DFT results

monoclinic Sc2GaAl3N6 (Cm, monoclinic), neutral N vacancy defect (VN) (next to 1 Al, 1 Ga and 2 Sc), 36-atom cell, from the pure elements; SevenNet-0+D3(BJ) (machine-learned potential); defect formation energy 4.2 eV
MgO, (001) film, about 10 Å thick, with Cu for the outermost Mg; WC; density of states within about 0.2 eV of the Fermi energy 0.488 states/eV per atom
trigonal Mg2Cd2Se3Te(11-20) surface (P3m1, trigonal), 8.8 Å film; RPBE (remark: doubtful: it includes the strain energy of another functional's geometry); surface energy 0.2 J/m²
Nb2Mo4IrPt (Pm), neutral Nb vacancy (site 1 of 2), 32-atom cell; r2SCAN+D3(BJ); density of states within about 0.4 eV of the Fermi energy 0.918 states/eV per atom
GeSiN2O (Cm), (010) surface, 8.9 Å film; DFT (PBEsol); ionisation energy 6.6 eV
Th2S3-type titanium(III) oxide(001) surface, 8.1 Å film; DFT (PBE); electron work function 3.4 eV [experiment: Ti2O3 (R-3c): work function 3.9 eV (single crystal, (10-12) face, UHV cleaved)]
monoclinic SnBiSbTe4 (C2/m, monoclinic); rev-vdW-DF2; cell volume per atom 33 A^3/atom
orthorhombic GeSi15 (Amm2, orthorhombic), B-on-Si substitution (BSi) (site 4 of 8), 1 in 30; DFT (PBEsol) (remark: doubtful); ΔE_sub 0.8 eV
La2NbCrGe6 (P-3m1); SevenNet-0 (machine-learned potential); bulk elastic modulus 92 GPa
Sr2CuO3 (Immm), (010) surface, 7.8 Å film; DFT (PBEsol); electron affinity 2.9 eV
HgCdSe2, (11-20)-cut slab, about 9 Å thick, with Te for the outermost Se; DFT (PBEsol); ionisation energy 5.4 eV
CoNiSi4 (R-3m), Pt substituting for Ni, 1 in 4; DFT (PBEsol); cell parameter a 3.804 Å; cell parameter along the c axis 18.70 Å; avg. dopant–NN distance (8 neighbors) 2.443 Å; relative change in volume per atom 2.892 %
trigonal Cu2InAlSe4(11-20) surface (P-3m1, trigonal), 3.9 Å film; DFT-LDA; electron affinity 3.8 eV
1T-chromium ditelluride, 2D form, 4 layers; DFT (PBEsol); density of states within about 0.2 eV of the Fermi energy 0.546 states/eV per atom; near-E_F spin polarization 51.75 %; maximum atom-resolved spin moment 2.696 Bohr magnetons
trigonal ZrSeTe (P3m1, trigonal), neutral Se interstitial (Se_i), 27-atom cell, from the pure elements; SevenNet-l3i5 (machine-learned potential) (remark: doubtful: it includes the strain energy of another functional's geometry); defect formation energy 1.5 eV
trigonal Sn2PbS3(10-10) surface (P-3m1, trigonal), 14.5 Å film; HSEsol; calculated minimum direct energy gap 1.171 eV
rhombohedral AlInO3 (R3c, rhombohedral); SevenNet-0 (machine-learned potential); ΔE_f -2.3 eV per atom
hcp ruthenium; DFT (PBE); density of states within about 0.2 eV of the Fermi energy 0.771 states/eV per atom; average band velocity magnitude at E_F 6.992 10⁵ m/s
In4TeSSe2 (Cm); PBEsol+D3 (remark: doubtful: it includes the strain energy of another functional's geometry); ΔE_f -0.4 eV per atom
A15 Mo3Al (Pm-3n, cubic); DFT (PBEsol); density of states within about 0.4 eV of the Fermi energy 0.429 states/eV per atom
C14 Laves phase BaMg2(10-10) surface, 16.8 Å film; DFT-LDA; calculated VBM–CBM gap 0.0 eV
monoclinic CoCu(100) surface (C2/m, monoclinic), 4.1 Å film; MEAM (force field); surface energy 1.4 J/m²
Mg2AuAgZn2 (P-6m2), Cd substituting for Zn (next to 3 Au), 1 in 12; rev-vdW-DF2; density of states within about 0.4 eV of the Fermi energy 0.264 states/eV per atom
rhombohedral In3Al2P2As3(11-20) surface (R3m, rhombohedral), 8.3 Å film; DFT (PBEsol); ionisation energy 5.3 eV
trigonal InGa3Te2S2 (P3m1, trigonal), neutral S antisite on the Te site (STe) (site 1 of 2), 32-atom cell, from the pure elements; MACE-MPA-0 (machine-learned potential) (remark: doubtful: it includes the strain energy of another functional's geometry); defect formation energy -0.7 eV
tetragonal lithium indium oxide(001) surface, 9.3 Å film; HSE06@PBE; calculated minimum direct energy gap 3.202 eV
hexagonal MoVS4 (P-6m2, hexagonal), Al-on-vanadium substitution (Al_V), 1 in 4; DFT-LDA; density of states within about 0.4 eV of the Fermi energy 0.429 states/eV per atom; M_tot per cell 0.000 Bohr magnetons; maximum atom-resolved spin moment 0.000 Bohr magnetons
KLi2PS4 (I-42m), (100) surface, 6.5 Å film; DFT (PBEsol); calculated VBM–CBM gap 2.7 eV
rhombohedral PdZn(11-20) surface (R-3m, rhombohedral), 7.1 Å film; DFT (PBE) (remark: doubtful: it includes the strain energy of another functional's geometry); surface energy 1.2 J/m²
tetragonal Ti2PtZn (P4mm, tetragonal); MACE-MPA-0 (machine-learned potential); C44 88.25 GPa; polycrystalline Poisson's ratio ν (Hill average) 0.331
PbSn4 (I-4m2); PET-MAD-S 1.6 (machine-learned potential); G_Hill 16.24 GPa; VRH Young's modulus 42.46 GPa; C11 62.53 GPa; C12 18.64 GPa; C13 29.59 GPa; C33 49.76 GPa
monoclinic ScAlN2 (Cm, monoclinic), neutral N interstitial (N_i), 36-atom cell; DFT (PBEsol); calculated widest gap in the density of states around E_F 0.451 eV; calculated energy of the lowest unoccupied state relative to the highest occupied state 0.000 eV